1. MnP-type RuP: HSE calculated VBM–CBM gap 0.00 eV
2. LaCuSb$_2$ in P4/nmm: GGA-PBE volume 25.2 Å³/atom
3. AgVO3 in Cmmm: GGA-PBE net magnetic moment μ 0.00 μ_B/atom
4. Sr$_2$CrVO$_6$ in P4/mmm: r2SCAN+U formation enthalpy -2.84 eV atom⁻¹
5. cubic quadruple perovskite CdMn$_7$O$_{12}$: r²SCAN highest magnetic moment on any atom 3.36 Bohr magnetons, absolute value of the spin polarization at E$_F$ 100 %
6. CoVO$_3$(PO$_4$) in P2$_1$: r2SCAN+U highest magnetic moment on any atom 0.86 Bohr magnetons, magnetic polarization J 0.00 T, min(E$_{non}$-FM) − E$_{FM}$ -1 meV per magnetic atom
7. Rb$_2$Cr$_3$S$_4$ in Cm, transition: Néel: PBE+U linear response, Monte Carlo T_N (linear response) 137 K
8. Cu$_3$ZnAsO$_8$ in R$\bar{3}$m: r²SCAN formation enthalpy -0.74 eV atom⁻¹
9. Mn2CrHf2N5 in R3m: HSE06+D3 volume 11.4 Å³/atom
10. NaCuSe in P4/nmm: r2SCANh calculated VBM–CBM gap 1.23 eV
11. MgFe$_2$O$_4$ in R3m, element: Fe: r2SCAN, contact part B$_{hf}$ at Fe (Fermi contact term) 27.7 T
12. Li$_2$ZrF$_6$ in P$\bar{3}$1m, ion: Li, by: vacancy, directions: 1: a learned potential (on structures that it relaxed and DFT didn't) ML-potential V_Li hopping barrier E$_{mig}$ for the easiest percolating pathway 0.45 eV